Computed values

Formula  System  Theory  Remark  Result
α-cristobalite SiO2(101) with 4.9 single silanols per nm²  Cl atom (in Cl2Si; bonded to Si; one of 2 alike) of the adsorbed product of the step O-Si(nPr)Cl2* + H → O-SiCl2* + C3H8 (earlier: Si(nPr)Cl3 binds at O-H and loses Cl as HCl), coverage 0.61 per nm²  HSE06 ΔSCF on r²SCAN+rVV10 geometries  its lab check passed, but had no case like this; the product may have lower forms  Cl 2p3/2 XPS binding energy referred to the vacuum level of the surface before adsorption and calibrated to a single measured peak 205.78 eV
a-In–Ga–Zn–O with cation ratio In:Ga:Zn = 5:1:6  In atom (neighbours O at 2.07, 2.07, 2.09 and 2.13 Å; H at 2.28 Å; nearest metal Zn at 3.22 Å; 2.28 Å from the defect) at interstitial H (charge 0; as H on metal; nearest metals Zn at 1.7 Å, In at 2.3 Å, In at 2.5 Å, In at 3.1 Å and Zn at 3.2 Å)  LAK on r²SCAN geometries  a learned potential made the glass; the structure isn't a minimum in HSE06; this form is never the stable one in HSE06  site-projected s spin magnetisation (PAW sphere) -0.006 electrons; l = 1 projected spin population in the atom's PAW augmentation sphere -0.003 electrons; net spin of d character in the atom's projector augmented-wave sphere 0.007 electrons
Cu in place of one Si atom 2.5 Å below the Ni/Si-terminated NiSi(111) surface  axes b < a < c  r²SCAN+rVV10 on rescaled rev-vdW-DF2 geometries  the same calculation in rev-vdW-DF2 missed its lab check on pure metals; run without spin, though it may be magnetic  substitutional energy of Cu at the Si site (μ_Cu and μ_Si from the pure solids) 1.42 eV; E_seg (vs. equivalent site 4.9 Å deep, negative when this site is preferred) 0.14 eV
CH3N(C)CH3 on the mixed aluminum/cobalt-terminated CoAl (110) surface  -  r²SCAN+rVV10//rev-vdW-DF2  the same calculation in rev-vdW-DF2 missed its lab check; the slab's lower magnetic state isn't used  ΔEf (vs. CH4(g), NH3(g), H2(g)) 2.26 eV